When rhombohedral Sb (R-3m) is calculated with G0W0@HSE06 with spin-orbit coupling, the E_inv (G0W0, negative for inverted bands) is -1.60 eV, the G₀W₀ margin of the topological class is 0.38 eV and the lasting inversion energy from one-shot GW is -0.38 eV.